Simulation summary

[r²SCAN+D3(BJ)] AlOCl in Pca21, ultrathin sheet, number of layers: 2: ionization potential = 8.43 eV
[SOGGA] SrPb2Te3 in P-3m1, (10-10) surface, 11.9 Å film: ionization potential = 4.59 eV
[optB88-vdW] Al2SiTe(110) surface in I-42d, d_slab = 6.3 Å: ionization potential = 5.06 eV
[PBEsol+D3(BJ)] KBH4(100) surface in P42/nmc, d_slab = 9.3 Å: ionization potential = 6.40 eV
[PBEsol] In3GaTe3Se, sheet (remark: doubtful): ionization potential = 5.33 eV
[HISS] SrHOCl(11-20) surface in P63mc, d_slab = 6.2 Å: ionization potential = 7.52 eV
[LDA] Cd5STe4(11-20) surface in R3m, d_slab = 4.5 Å: ionization potential = 5.70 eV
[HSE06+D3] CuC4N2H4Cl2 in C2/m, ultrathin sheet, 1L nanosheet: ionization potential = 6.86 eV
[HLE17] SrSeO4 in I41/a, (001) surface, 12.1 Å film: ionization potential = 9.00 eV
[PBEsol] CdAlAsSe(11-20) surface in R3m, d_slab = 4.1 Å: ionization potential = 5.81 eV
[LDA] LuOBr in R-3m, ultrathin sheet, 1L nanosheet: ionization potential = 7.28 eV
[LDA] CaH2F4(010) surface in Fddd, d_slab = 5.0 Å: ionization potential = 9.16 eV
[HISS] Pb3SnSe4(100) surface in I4/mmm, d_slab = 9.1 Å: ionization potential = 4.54 eV
[PBEsol+D3(BJ)] AgBS2, (100) slab, approximately 13 Å thick, indexed in the ordered unit cell, with Te on the outermost S sites: ionization potential = 5.14 eV
[SCAN] MgSnO3(11-20) surface in R3c, d_slab = 10.5 Å: ionization potential = 7.07 eV
[HSE06] InGa3Al2P6(100) surface in C2, d_slab = 5.9 Å: ionization potential = 6.02 eV